When Zr3AlC2 MAX phase (P6_3/mmc) is calculated with DFT-r2SCAN, the electronic density of states near the Fermi level (within about 0.4 eV) is 0.263 states/eV per atom.